Calculations on anatase TiO2 with 1 La for Ti and 1 P for Ti in 16 formula units (lowest arrangement found, stress-free, space group P1, the ideal anatase cell's axes a ≤ b) with DFT-LDA (remark: not checked against measurements; includes local shifts around the defects) yield a mean Ti polar displacement ⟨ua⟩ of 0.002 Å, a b component of the average Ti polar displacement of 0.004 Å and a site-averaged Ti polar displacement δc of 0.008 Å.
Calculations on heavily Si-doped diamond (Fd-3m, doping concentration 2.8 × 10²¹ cm⁻³, 1.56% of C lattice sites) (periodically repeated neutral dopants, lattice constants fixed at the undoped r2SCAN values, no SOC) with HSE06 on r²SCAN geometries (remark: not checked against measurements) yield a valence-band shift ΔEv relative to the undoped crystal, aligned at the host cores of 0.123 eV, a retained spectral weight at the valence band maximum (VBM) of 94 %, a silicon character of the valence band edge of 3.3 %, a CBM energy of the doped crystal relative to the pristine CBM, after alignment at the host cores of -0.058 eV, a Bloch character retained by the conduction band edge of 97 % and a Si-projected weight of the conduction-band edge of 4.4 %.
Calculations on a surface Hf atom (bonded to 4 O and 2 F, and to O of the adsorbate; 1.0 Å below the adsorbate-free surface's top heavy atom) beside intact adsorbed acetylacetone (enol) on fluorinated m-HfO2(001) with 7.6 bridging F/nm² (areal coverage of 0.95 per square nanometer) with r²SCAN+rVV10 (remark: one of several forms of this termination; the surface is metastable, as it has a lower form) yield a smallest bond length d(Hf–O) of 1.94 Å, a max. Hf-O bond distance of 2.27 Å, a smallest bond length d(Hf–F) of 2.11 Å, a max. Hf-F bond distance of 2.17 Å and a hafnium–oxygen bond distance to the adsorbate of 2.20 Å.
Calculations on Ge on C's site next to Mg on C's site in C in Fd-3m (net spin 1 μB at charge -1 and 0 μB at charge -2) with HISS + one-dimensional multiphonon theory with HSE06 coupling (remark: it has rearranged away from the named sites; the pair isn't bound at some charges; such values missed their lab check badly, and real capture can be far faster) yield an electron capture cross section by direct multiphonon emission at 300 K for the defect in charge state -1 of 8.3e-19 cm².
With rev-vdW-DF2 on r²SCAN+rVV10 geometries, we obtain for the reaction B-O + HCl → B-Cl + H-O of one molecule with one B-O bond in B-doped silica glass with B/Si = 4/15 (simulated as Si30B8O72) (at the bond with the lowest-energy activated complex found) (remark: barely checked against measurements; the glass is a bond-switching model; probably about 0.2 eV too low, to judge by coupled cluster on molecules; the attacked bond doesn't fully break) an Ea (from the molecule's lowest state next to the bond) of 0.90 eV.
With r²SCAN, we obtain for an O atom (bonded to 3 In and 2 Zn; 3.99 Å from the defect) at interstitial H (charge +1; as a hydroxyl; nearest metals Zn at 2.5 Å, In at 2.6 Å, In at 2.6 Å, In at 2.7 Å and In at 3.1 Å) in a-InZnO (In:Zn = 1:1) (remark: not checked against measurements; a learned potential made the glass; includes a lasting rearrangement of the glass; without the cell's charged background, about 0.2 eV higher per unit of positive charge; with the core hole its sign may differ) an O 1s binding energy shift without final-state effects, relative to the O average in the defect-free film of -0.15 eV and a defect-induced initial-state shift in the O 1s binding energy of the same atom of -0.01 eV.
With PBEsol on r²SCAN geometries, we obtain for an extra Rh atom in amorphous SiO2 with one OH group to six Si (charge +3, Fermi level at mid-gap, mean over cells' lowest sites) (remark: not checked against measurements; the glass is a bond-switching model) an incorporation energy with respect to bulk Rh of 9.70 eV and a solution energy (atomic Rh reference) of 3.03 eV.
With ωB97X-D3(BJ), we obtain for the gas-phase protonolysis TS for W(NH2)Cl5 + NH3 → W(NH2)2Cl4 + HCl (reaction path with spin multiplicity 1) an absolute value of the imaginary frequency of 858 cm-1 and a sum of Hirshfeld charges on the atoms of the first reactant of -0.13 e.
Calculations on N bound to the Ir vacancy in tetragonal iridium dioxide in P42/mnm (N (1 O neighbours), off-lattice host O, energy incl. vacancy formation, μ_N referenced to N2 gas, μ_Ir to pure Ir) with r²SCAN (remark: not checked against measurements) yield a heat of solution without zero-point correction of 5.17 eV and a ZPE-corrected solution energy of 5.24 eV.
With RPBE, we obtain for a single Ni adatom on W(110) under 1.5% of biaxial compression (remark: the same calculation in r2SCAN+rVV10 missed its lab check on metal adatoms) an E_ads (vs. isolated atom, negative = bound) of -4.343 eV.
With HSE06 on r²SCAN geometries, we obtain for a Zn atom (bonded to 4 O; 2.49 Å from the defect) at an O vacancy holding two H (charge 0; as two H on metals; the missing O was bonded to 1 In, 1 Ga and 2 Zn; nearest metals In at 2.1 Å, Zn at 2.1 Å, Zn at 2.1 Å, Ga at 2.5 Å and Zn at 3.4 Å) in In-Ga-Zn oxide (amorphous, 1:1:2 metal atomic ratio) (remark: such values missed their lab check; a learned potential made the glass) a C_Q (e²qQ/h) of ⁶⁷Zn of -17.1 MHz.
With PBEsol on rescaled r²SCAN geometries, we obtain for a freestanding 3.92-nm-thick (0001)-oriented thin film of trigonal ditantalum nitride in P-3m1 (atomic layers: 24, termination: Ta on N (both faces), unrelaxed first interlayer spacing: 1.26 Å, temperature: 300 K, current direction: [11-20]) (remark: not checked against measurements) a width-normalized ballistic conductance of 26.4 G₀/nm, a conductance per unit cross-section in the ballistic limit of 0.525 ×10¹⁵ S/m², a ballistic G/A as a fraction of the bulk value of 0.758 and a σ/σ_bulk in the constant relaxation time approximation with τ = τ_bulk of 0.608.
With r²SCAN, we obtain for the magnesium–vacancy complex (Mg_{Ga}–v_{As}) in cubic gallium(III) arsenide (q = 0) (remark: such values missed their lab check, which had only other elements; one k-point can split like atoms by about 0.3 eV) an initial-state Ga 2p core-level binding energy shift relative to the pristine crystal for an atom 2.5 Å from the defect center of 0.33 eV, an initial-state EB(defective) − EB(pristine) for Ga 2p, averaged over 2 atoms 3.1 Å from the defect center of 0.63 eV and an initial-state EB(defective) − EB(pristine) for Ga 2p, averaged over 2 atoms 4.2 Å from the defect center of -0.22 eV.
With PBEsol on HSE06 geometries, we obtain for the boron–titanium complex (B_{Si}–Ti_{Si}) in beta-silicon nitride (charge 0, spin 1/2, about Cs symmetry, nucleus: Ti with 4 N at 1.86 to 1.96 Å, part of the defect, 1.96 Å from the atom with the most spin) a Voronoi atomic spin population ρ of -0.005 electrons.
With r²SCAN, we obtain for the carbon–silicon complex (C_{N}–Si_{B}) in zinc-blende boron nitride (most stable geometry for each charge state) (remark: not checked against measurements) a V_rel (q = 0) of 8.6 Å3, a slope of the defect formation energy versus biaxial strain in the (001) plane (tensile positive) for charge state 0 of -329 meV/%, a minimum ∂E_form/∂ε over orientations, uniaxial tension along [110] with lateral relaxation, charge state 0 of -168 meV/% and a maximum ∂E_form/∂ε over orientations, uniaxial tension along [110] with lateral relaxation, charge state 0 of -163 meV/%.
With PBEsol on rescaled r²SCAN geometries, we obtain for a free-standing 1.19 nm thick (101) film of MoSi2 in I4/mmm (12 atomic layers, both faces Si-terminated and cut 0.99 Å above the next Mo layer, with 7.4 H atoms/nm² adsorbed in an ordered layer on the top face) (remark: not checked against measurements) an adsorption energy per H atom relative to ½ H2 (negative = bound, no ZPE) of -0.64 eV.